Simulation summary

Calculations on the reaction Ru(C6H6)(chd)* → Ru(cyclo[CCHCHCHCHCH])(chd)* + H* on Ru(10-11) (chd: 1,3-cyclohexadiene) with harmonic transition-state theory on rev-vdW-DF2 (remark: this method missed its lab check on barriers) yield a log10(kf/s⁻¹) at 200 °C of 9.6, a log10(kf/s⁻¹) at 300 °C of 10.3, a log10(kf/s⁻¹) at 400 °C of 10.8, a 300 °C reverse rate constant per site at unit coverages, log10(k/s⁻¹) of -18.3 and a reactive sticking coefficient at 300 °C (log10) of 0.0. With harmonic transition-state theory on r2SCAN+rVV10//rev-vdW-DF2, we obtain for the reaction (Cp)* → cyclo[CCHCHCHCH]* + H* on Al/Co-terminated CoAl(110) (remark: the same calculation in rev-vdW-DF2 missed its lab check on barriers; the slab's lower magnetic state isn't used) a log10(kf/s⁻¹) at 200 °C of 5.7, a log10(kf/s⁻¹) at 300 °C of 7.1, a log10(kf/s⁻¹) at 400 °C of 8.1 and a 300 °C reverse rate constant per site at unit coverages, log10(k/s⁻¹) of 8.1. Calculations on the reaction Mo((CH3)3CN)2(N(CH3)2)2* → Mo((CH3)3CN)(N(CH3)2)2* + (CH3)3CN* on Mo(321) with harmonic transition-state theory on optB88-vdW//rev-vdW-DF2 (remark: the same calculation in rev-vdW-DF2 missed its lab check on barriers; no saddle was found on the path) yield a log10(kf/s⁻¹) at 200 °C of 9.4, a log10(kf/s⁻¹) at 300 °C of 10.0, a log10(kf/s⁻¹) at 400 °C of 10.4, a 300 °C reverse rate constant per site at unit coverages, log10(k/s⁻¹) of -8.8 and a reactive sticking coefficient at 300 °C (log10) of 0.0. With harmonic transition-state theory on RPBE//rev-vdW-DF2, we obtain for the reaction SiF2N(CH3)2* → N(CH3)2* + SiF2* on Si-terminated C49-TiSi2(021) (axes a < c < b) a log10(kf/s⁻¹) at 200 °C of 9.8, a log10(kf/s⁻¹) at 300 °C of 10.5, a log10(kf/s⁻¹) at 400 °C of 11.1 and a 300 °C reverse rate constant per site at unit coverages, log10(k/s⁻¹) of 7.5. With harmonic transition-state theory on rev-vdW-DF2, we obtain for the reaction Al(C2H5)2(Cp)* → Al(C2H5)(Cp)* + C2H5* on Al-terminated RuAl(100) (remark: this method missed its lab check on barriers) a log10(kf/s⁻¹) at 200 °C of 4.6, a log10(kf/s⁻¹) at 300 °C of 6.1, a log10(kf/s⁻¹) at 400 °C of 7.1, a 300 °C reverse rate constant per site at unit coverages, log10(k/s⁻¹) of 6.3 and a reactive sticking coefficient at 300 °C (log10) of 0.0. Calculations on the reaction tmeda* + O* → CH3N(CH3)CH2CHN(CH3)CH3* + OH* on Co(0001) (tmeda: tetramethylethylenediamine) with harmonic transition-state theory on rev-vdW-DF2 (remark: this method missed its lab check on barriers; a lower path, on which other bonds change too, may exist) yield a lg(kf/s⁻¹) at 200 °C, site-normalised, unit coverages of -0.7, a lg(kf/s⁻¹) at 300 °C, site-normalised, unit coverages of 1.7, a lg(kf/s⁻¹) at 400 °C, site-normalised, unit coverages of 3.3 and a 300 °C reverse rate constant per site at unit coverages, log10(k/s⁻¹) of 1.5. With harmonic transition-state theory on RPBE//rev-vdW-DF2, we obtain for SiH3SiHSiH3* dissociation to SiH3SiH* + SiH3* on TaSi2(10-12)-Si (remark: an adsorbate has partly split; the saddle has no imaginary mode on a rigid slab; the saddle is mainly another motion than the bond's breaking; further bonds break past the saddle) a log10(kf/s⁻¹) at 200 °C of 10.7, a log10(kf/s⁻¹) at 300 °C of 11.0 and a log10(kf/s⁻¹) at 400 °C of 11.2. With harmonic transition-state theory on RPBE//rev-vdW-DF2, we obtain for the elementary reaction SiH3Cl* → SiH3* + Cl* on Si-terminated MoSi2(112) (tetragonal phase) at a preadsorbed Si coverage of 16.9 nm⁻² (in-plane cell area 1.24 nm²) (remark: the surface itself rearranges; the layer rearranges into a lower form than its reference; the layer has a lower arrangement that the search missed; counts from the reactant's rearranged layer; the reactant is unbound in this method, so this means little) a log10(kf/s⁻¹) at 200 °C of 3.9, a log10(kf/s⁻¹) at 300 °C of 5.3 and a log10(kf/s⁻¹) at 400 °C of 6.2. Calculations on *CH3NC → *CH3 + *CN on β-Mo2N(001) (Mo/N-terminated) with harmonic transition-state theory on r2SCAN+rVV10//rev-vdW-DF2 (remark: the same calculation in rev-vdW-DF2 missed its lab check on barriers) yield a log10(kf/s⁻¹) at 200 °C of -0.1, a log10(kf/s⁻¹) at 300 °C of 2.2, a log10(kf/s⁻¹) at 400 °C of 3.9 and a 300 °C reverse rate constant per site at unit coverages, log10(k/s⁻¹) of -2.6. Calculations on the Al(CH3)2Cl* + IrF6* → Al(CH3)2ClF* + IrF5* step on the (110) surface of IrAl with mixed Al/Ir termination with harmonic transition-state theory on rev-vdW-DF2 (remark: this method missed its lab check on barriers; the surface itself rearranges; further bonds break past the saddle) yield a lg(kf/s⁻¹) at 200 °C, site-normalised, unit coverages of 9.8, a lg(kf/s⁻¹) at 300 °C, site-normalised, unit coverages of 10.3 and a lg(kf/s⁻¹) at 400 °C, site-normalised, unit coverages of 10.7. With harmonic transition-state theory on optB88-vdW//rev-vdW-DF2, we obtain for the reaction CH2C(O)CHC(CH2)O* → CH2CCHC(CH2)O* + O* on Si-terminated PtSi(011) (axes b < a < c) (remark: the same calculation in rev-vdW-DF2 missed its lab check on barriers; the barrier may be too low, as DFT didn't follow the whole path) a log10(kf/s⁻¹) at 200 °C of -0.4, a log10(kf/s⁻¹) at 300 °C of 2.3 and a log10(kf/s⁻¹) at 400 °C of 4.2. With harmonic transition-state theory on rev-vdW-DF2, we obtain for the reaction Al(hfac)* → Al* + hfac* on Ir(111) (hfac: hexafluoroacetylacetonate) (remark: this method missed its lab check on barriers) a log10(kf/s⁻¹) at 200 °C of -3.4, a log10(kf/s⁻¹) at 300 °C of -0.6, a log10(kf/s⁻¹) at 400 °C of 1.4 and a 300 °C reverse rate constant per site at unit coverages, log10(k/s⁻¹) of 10.7.